Simulation summary

We ran G0W0 from r²SCAN, before the exciton on YH2Br in No. 11 and found that its calculated band gap by G0W0, before the exciton is 4.40 eV.
When cubic perovskite BaLiF3 is calculated with G0W0 from r²SCAN, before the exciton, the calculated band gap by G0W0, before the exciton is 10.88 eV.
We ran G0W0 from r²SCAN, before the exciton on Ba2AsBr in No. 166 and found that its calculated band gap by G0W0, before the exciton is 2.27 eV.
We ran G0W0 from r²SCAN, before the exciton on YOBr in No. 166 and found that its calculated band gap by G0W0, before the exciton is 6.23 eV.
We ran G0W0 from r²SCAN, before the exciton on double perovskite Ca3TeO6 and found that its calculated band gap by G0W0, before the exciton is 6.30 eV.
We ran G0W0 from r²SCAN, before the exciton on beta-NaFeO2-type GaLiS2 and found that its calculated band gap by G0W0, before the exciton is 4.95 eV.
When ScHCl2 in No. 194 is calculated with G0W0 from r²SCAN, before the exciton, the calculated band gap by G0W0, before the exciton is 5.06 eV.
We ran G0W0 from r²SCAN, before the exciton on Sr2BN2Cl in No. 62 and found that its calculated band gap by G0W0, before the exciton is 4.72 eV.
We ran G0W0 from r²SCAN, before the exciton on MgRbP in No. 129 and found that its calculated band gap by G0W0, before the exciton is 2.82 eV.
When LiKS in No. 129 is calculated with G0W0 from r²SCAN, before the exciton, the calculated band gap by G0W0, before the exciton is 5.27 eV.
We ran G0W0 from r²SCAN, before the exciton on I6BrCl in No. 1 and found that its calculated band gap by G0W0, before the exciton is 2.28 eV.
We ran G0W0 from r²SCAN, before the exciton on oxyapatite (Ca10O25P6) and found that its calculated band gap by G0W0, before the exciton is 5.41 eV.
When SrNaP in No. 189 is calculated with G0W0 from r²SCAN, before the exciton, the calculated band gap by G0W0, before the exciton is 2.48 eV.
We ran G0W0 from r²SCAN, before the exciton on AlSeCl in No. 58 and found that its calculated band gap by G0W0, before the exciton is 5.81 eV.
When ilmenite-type TiZnO3 in No. 148 is calculated with G0W0 from r²SCAN, before the exciton, the calculated band gap by G0W0, before the exciton is 5.04 eV.
We ran G0W0 from r²SCAN, before the exciton on Be5B2F16 in No. 81 and found that its calculated band gap by G0W0, before the exciton is 14.27 eV.
We ran G0W0 from r²SCAN, before the exciton on InCl in No. 63 and found that its calculated band gap by G0W0, before the exciton is 2.14 eV.
We ran G0W0 from r²SCAN, before the exciton on Lu2NbO6H in No. 2 and found that its calculated band gap by G0W0, before the exciton is 5.52 eV.
We ran G0W0 from r²SCAN, before the exciton on MoBeZn2N4 in No. 82 and found that its calculated band gap by G0W0, before the exciton is 3.04 eV.
When Ba2CaTeO6 in Fm-3m is calculated with G0W0 from r²SCAN, before the exciton, the calculated band gap by G0W0, before the exciton is 5.96 eV.
When ScLiO2 in No. 141 is calculated with G0W0 from r²SCAN, before the exciton, the calculated band gap by G0W0, before the exciton is 6.77 eV.
We ran G0W0 from r²SCAN, before the exciton on Ca3SrB16O28 in No. 6 and found that its calculated band gap by G0W0, before the exciton is 10.70 eV.
We ran G0W0 from r²SCAN, before the exciton on CsBr2 in No. 139 and found that its calculated band gap by G0W0, before the exciton is 3.79 eV.
When ScGa5B6O18 in No. 2 is calculated with G0W0 from r²SCAN, before the exciton, the calculated band gap by G0W0, before the exciton is 7.32 eV.
We ran G0W0 from r²SCAN, before the exciton on Rb2Ti2O5 in R32 and found that its calculated band gap by G0W0, before the exciton is 6.46 eV.
When KCs2BP2 in No. 166 is calculated with G0W0 from r²SCAN, before the exciton, the calculated band gap by G0W0, before the exciton is 3.04 eV.
When AlMg2LiF8 in No. 35 is calculated with G0W0 from r²SCAN, before the exciton, the calculated band gap by G0W0, before the exciton is 12.19 eV.
When BeSO4 in No. 218 is calculated with G0W0 from r²SCAN, before the exciton, the calculated band gap by G0W0, before the exciton is 10.71 eV.
When MgSiO3 in Pbcn is calculated with G0W0 from r²SCAN, before the exciton, the calculated band gap by G0W0, before the exciton is 8.30 eV.
When Ca6WMoO12 in R-3 is calculated with G0W0 from r²SCAN, before the exciton, the calculated band gap by G0W0, before the exciton is 4.74 eV.
When Cs2O2 in No. 71 is calculated with G0W0 from r²SCAN, before the exciton, the calculated band gap by G0W0, before the exciton is 3.93 eV.
We ran G0W0 from r²SCAN, before the exciton on K2ZrSiO5 in P63/mmc and found that its calculated band gap by G0W0, before the exciton is 6.02 eV.